First-principles data

Formula & System & Functional & Remark & E$_{rel}$ (reference: monoclinic film) [meV per formula unit] \\
\hline
antipolar Pbca phase of HfO$_2$ with 6.25% Si substitution on the cation sublattice & clamped to the polar phase's (111) plane at -3% biaxial strain, in its own lowest orientation, one quasi-random Hf30Si2O64 cell & PBEsol & not checked against measurements; the monoclinic phase is strongly distorted & 52.6 \\
tetragonal P42/nmc ZrO$_2$ with Si substituting 6.25% of the cations & clamped to the polar phase's (111) plane at +3% biaxial strain, in its own lowest orientation, one quasi-random Zr30Si2O64 cell & r2SCAN+rVV10 & this method missed its lab check; the tetragonal cell is distorted, and is tetragonal only on average & -41.5 \\